Formula & Symmetry & Theory & Result \\
\hline
SrCa$_3$IrO$_6$ & C2 & DFT (r2SCAN) & maximum spin moment within an atomic sphere 0.46 μ_B; total energy of the lowest non-AM ordering minus that of the lowest AM ordering -5.6 meV per magnetic atom \\
WCrPt$_{14}$ & P4/mmm & DFT (r2SCAN) & maximum spin moment within an atomic sphere 3.01 μ_B \\
SrCoF$_6$ & C2/m & r2SCAN+U & maximum spin moment within an atomic sphere 0.89 μ_B \\
ZrVSn & I4/mmm & DFT (r2SCAN) & maximum spin moment within an atomic sphere 1.88 μ_B; mean spin splitting ⟨ΔE$_s$⟩ of the filled bands (topmost 1 eV) 0.196 eV; mean spin-splitting energy over the first 1 eV of the unoccupied bands 0.24 eV; max. current spin polarization P$_{max}$ 49 %; total energy of the lowest non-AM ordering minus that of the lowest AM ordering 2.5 meV per magnetic atom \\
GdSF & P4/nmm & DFT (r2SCAN) & maximum spin moment within an atomic sphere 6.92 μ_B \\
rubidium potassium neptunium sulfide (RbK2NpS4) & P2/m, No. 10 & r2SCAN+rVV10 & maximum spin moment within an atomic sphere 2.37 μ_B \\
Ca2AlRuO6 & P4/mmm & DFT (r2SCAN) & maximum spin moment within an atomic sphere 1.35 μ_B \\
K$_2$CoS$_2$ & Ibam & r2SCAN+rVV10 & maximum spin moment within an atomic sphere 2.24 μ_B \\